* MgCuLaS3 [No. 63]: HSEsol calculated minimum direct band gap 2.26 eV, ρ 4.78 g/cc, E_hull (compound itself excluded from the hull) 16 meV/atom